Computed values

IrYH$_3$ (Cmcm) was studied in r2SCAN, where its resistivity times mean free path along worst axis equals 917 ×10⁻¹⁶ Ω m².
Within r2SCAN, IrWNbTi (F-43m) is found to have a unscreened plasma energy of free electrons of 3.50 eV, a lowest plasmon of 14.34 eV, a plasmonic quality −ε1/ε2 at 633 nm of 0.22, a sunlight absorbed by an opaque piece of 36 %, a daylight through a 10 nm film of 11 % and a mean interband ε2 from 800 to 2500 nm of 47.
Al$_4$Au$_3$IrLa$_2$ (P-4m2) was studied in r2SCAN, where its reflectance (450 nm) equals 51 %, its reflectance (550 nm) equals 50 %, its reflectance (633 nm) equals 53 % and its reflectance (650 nm) equals 55 %.
NiMg$_5$Nd (Cmcm) was studied in r2SCAN, where its elastic constant (C44) equals 24.2 GPa, its elastic constant (C55) equals 50.7 GPa and its elastic constant (C66) equals 33.7 GPa.